## MgLaNi2Ga2 (P-3m1), (11-20) surface, 6.3 Å film
HSE06 results
DOS within ~0.2 eV of E_F: 0.660 states/eV per atom

## V2GaC MAX phase, Li replacing vanadium, substitution level 1/16
HSE06 results
DOS within ~0.4 eV of E_F: 0.380 states/eV per atom

## orthorhombic Ba5 In1 Pt2 (Fmmm, orthorhombic), neutral missing In atom, 32-atom simulation cell
r2SCAN+rVV10 results
DOS within ~0.4 eV of E_F: 0.775 states/eV per atom

## monoclinic Al6 Mo1 Nb1 (C2/m, monoclinic), (010) facet, 5.8 Å thick film
HSE06 results
computed band gap E_g: 0.00 eV

## KZnSb (P-6m2), (11-20) surface, 4.5 Å film
LDA results
surface energy per unit area: 0.56 J m-2

## trigonal Au1 Cu1 Sn2 (P-3m1, trigonal)
HSE06 results
computed band gap E_g: 0.00 eV

## orthorhombic Co1 Y3 (Pnma, orthorhombic), (001) facet, 9.3 Å thick film
r2SCAN results
E_vac − E_F: 3.36 eV

## LaY5Al4 (P4/mmm), neutral Y vacancy (site 3 of 3), 40-atom cell
r2SCAN+SOC results
DOS within ~0.4 eV of E_F: 0.685 states/eV per atom